Simulation summary

Task: estimate the DFT (PBE) result for Cd2Co3Cu3N2 (space group P-4m2).
Answer: volume per atom 11.9 Å³/atom

Q: What does DFT (PBE) give for BST50 (space group Pm)?
A: The volume per atom is 13.0 Å³/atom.

Q: What does MACE-MPA-0 (machine-learned potential) give for Al3N4Sb (space group P-43m)?
A: The volume per atom is 13.0 Å³/atom.

Q: What does DFT-LDA give for CN3Zr6 (space group R3) ([0001] axis strained uniaxially by +2.25%)?
A: The volume per atom is 14.2 Å³/atom.